DFT results

Within r2SCAN+rVV10, Th$_2$Te$_4$O$_{11}$Cl$_2$ in P$\bar{1}$, No. 2 is found to have a static relative permittivity of 18.5. Ca2MgTeO6 in R-3 was studied in r²SCAN, where its static relative permittivity equals 33.9.